Simulation summary

| compound | case | theory | remark | result |
|---|---|---|---|---|
| migration of the H atom deeper into Cu at its (111) surface | 2.0 H atoms per nm², from the lowest-energy adsorption site to the lowest-energy subsurface site at depth ≤ 2.15 Å | r²SCAN+rVV10 on rescaled rev-vdW-DF2 geometries | - | effective barrier for the overall process, ZPE not included 0.83 eV |
| α-cristobalite SiO2(101) with 4.9 single silanols per nm² | etch step (*NH)2(*O)SiF + HF(g) + H2O(g) → (*NH)(*O)SiF2···*NH2 + H2O(g) (HF adding across the Si-N back bond, with H2O as the proton's relay; NH in place of two of the site's O neighbours), 1.63 nm² cell | ωB97M-V//r²SCAN+rVV10 with a CCSD(T) cluster correction | r2SCAN+rVV10 missed its lab check on barriers; a better way to the gas may need less | overall energy barrier, desorption included (largest energy rise from any state to any later state) 1.03 eV |
| hydroxylated (010) surface of β-Ga₂O₃ with terminal and bridging OH densities of 5.8 and 5.8 nm⁻², respectively | reaction OH* + CF3COOH → O2CCF3* + H2O (surface group's replacement), cell cross-section 1.37 nm² parallel to the surface | ωB97M-V//r²SCAN+rVV10 | not checked against measurements; no saddle was found; the barrier from the intact adsorbed state is unknown | overall activation energy, largest rise from any state to a later one, with desorption included 0.76 eV |
| O migration (inward) at TaSi₂(101̄2) (Si termination) | 4.9 oxygen adatoms per square nanometer (5 per cell), all left on the surface but the most weakly bound, which moves from its best surface site to its best buried site no deeper than 2.15 Å | rev-vdW-DF2 | not checked against measurements; the saddle leads to a state with a displaced host atom | effective barrier for the overall process, ZPE not included 1.60 eV; change in the energy barrier on including zero-point energy -0.02 eV; prefactor of the rate constant at 300 °C 7.5e+12 s⁻¹ |
| Ru(0001) with 1.0×10¹⁴ F/cm² on its terrace | etch step *RuO2 + *F → RuO2F(g) (the Ru is an adatom, and takes F from the terrace), simulation cell with a 1.01 nm² cross-section parallel to the surface | RPBE//r²SCAN+rVV10 | not checked against measurements; a higher saddle may lie on the way; the open-shell product is less sure | overall energy barrier, desorption included (largest energy rise from any state to any later state) 3.18 eV |
| hydrogen-terminated silicon (111) with one Si-H bond per top-layer atom | etch step (*Si)SiH2(OH) + H(g) → *Si• + SiH3(OH)(g) (H• breaking the last Si-Si back bond), computational cell spanning 1.15 nm² in the surface plane | HSE06-D3(BJ)//r²SCAN+rVV10 with a CCSD(T) cluster correction | this method missed its lab check on barriers; a state may be no true minimum; no saddle was found; semilocal DFT tends to lower or remove radicals' barriers | overall activation energy (maximum energy rise from any state to any later state, desorption included) 0.24 eV |
| W(110) with 3.5×10¹⁴ F/cm² on its terrace | etch step *WOF2 + *F → WOF3(g) (the W is an adatom, and takes F from the terrace), simulation cell with a 1.13 nm² cross-section parallel to the surface | r²SCAN+rVV10 | not checked against measurements; a higher saddle may lie on the way; the open-shell product is less sure | overall energy barrier, desorption included (largest energy rise from any state to any later state) 5.02 eV |
| inward diffusion of C at the Si-terminated CoSi2(111) surface | 2.0 C atoms/nm², from its most stable site on the surface to that up to 2.58 Å deep | r²SCAN+rVV10 on rescaled rev-vdW-DF2 geometries | not checked against measurements; the thin clean slab is slightly more stable with its upper planes slid | effective barrier for the overall process, ZPE not included 0.02 eV |
| NH₂/NH₃-terminated AlN(0001) (3:1 ratio, all topmost Al sites occupied) | etch step *Al + *NH2 + HCl(g) → *Al-Cl + NH3(g) (HCl turning NH2 into NH3), computational cell spanning 1.00 nm² in the surface plane | RPBE//r²SCAN+rVV10 | not checked against measurements; a better way to the gas may need less; a higher saddle may lie on the way; a lower path may exist; other bonds change too; the polar slab has an unscreened field; the saddle covers only a later part of the step; the saddle may be that of another motion | overall activation energy (maximum energy rise from any state to any later state, desorption included) 1.14 eV |
| amorphous InGaZnO4 with 6.9 OH per nm² | etch step *Ga + *OH + HF(g) + H2O(g) → *Ga-F + H2O(g) + H2O(g) (HF turning OH into H2O, with H2O as the proton's relay, with its F going to Ga), 1.16 nm² cell | ωB97M-V//r²SCAN+rVV10 | not checked against measurements; no saddle was found; one patch of a glass that a learned potential made; the barrier from the intact adsorbed state is unknown; the surface is metastable, as it has a lower form | overall energy barrier, desorption included (largest energy rise from any state to any later state) 1.34 eV |
| migration of the N atom deeper into Rh at its (111) surface | weakest-bound of 6 N adatoms per supercell (10.6 atoms/nm²), from its preferred subsurface site in the top 2.15 Å to its preferred site 2.15 to 4.3 Å below the surface, others still adsorbed | BEEF-vdW on rescaled rev-vdW-DF2 geometries | not checked against measurements | effective barrier for the overall process, ZPE not included 1.31 eV |
| α-AlF3(01-12) with one added AlF3 unit | ligand transfer F* + SiCl4 → Cl* + SiFCl3, which hands Cl to the added Al atom (originally bonded to 5 F; already with 2 Cl in place of as many F), 1.92 nm² cell | HSE06-D3(BJ)//r²SCAN+rVV10 | r2SCAN+rVV10 missed its lab check on barriers; a higher saddle may lie on the way; other bonds change too; the barrier may be largely the molecule's release from another site; the product has a lower form | overall energy barrier, desorption included (largest energy rise from any state to any later state) 1.24 eV |
| outward H diffusion at RuAl(100) (Al-terminated) | hydrogen overlayer of 9.8 atoms/nm² (7 per cell), most loosely bound atom migrating from its most stable interstitial site in the top 2.15 Å to its most stable adsorption site, others left adsorbed | BEEF-vdW on rescaled rev-vdW-DF2 geometries | not checked against measurements | effective barrier for the overall process, ZPE not included 0.19 eV |
| germanium (100) surface in the 2×1 reconstruction with one hydrogen atom at each end of every dimer | etch step (*Ge)GeF3 + HCl(g) → *GeH + GeClF3(g) (HCl breaking the last Ge-Ge back bond; once the site has reacted with 2 HF), computational cell spanning 1.28 nm² in the surface plane | HSE06-D3(BJ)//r²SCAN+rVV10 | r2SCAN+rVV10 missed its lab check on barriers; a better way to the gas may need less; other bonds change too | overall activation energy (maximum energy rise from any state to any later state, desorption included) 1.85 eV |
| hydroxylated monoclinic-phase HfO₂(1̄11) with a terminal OH density of 2.3 nm⁻², a bridging OH density of 2.3 nm⁻² and 2.3 H₂O per nm² | etch step *Hf + *OH + HF(g) + HF(g) → *Hf-F + HF(g) + H2O(g) (HF turning OH into H2O, with a second HF as the proton's relay), simulation cell with a 1.31 nm² cross-section parallel to the surface | rev-vdW-DF2//r²SCAN+rVV10 | not checked against measurements; a barrierless path may exist; a better way to the gas may need less; a higher saddle may lie on the way; a lower path may exist; the saddle covers only a later part of the step | overall energy barrier, desorption included (largest energy rise from any state to any later state) 1.93 eV |
| Ti(0001) with 0.8×10¹⁴ F/cm² on its terrace | etch step *Ti + *F → TiF(g) (the Ti is an adatom, and takes F from the terrace), simulation cell with a 1.19 nm² cross-section parallel to the surface | r²SCAN+rVV10 | not checked against measurements; a higher saddle may lie on the way; r2SCAN+rVV10's magnetism here may be an artefact; the open-shell product is less sure | overall energy barrier, desorption included (largest energy rise from any state to any later state) 4.48 eV |